Computed values

Crystal  Symmetry  Functional  Result
Y₇ScMo₈F₄₈  R3̄  r²SCAN+U  calculated bandgap 4.56 eV
B20 RuGe  P2₁3  DFT-r2SCAN  formation energy from the elements -0.27 eV/atom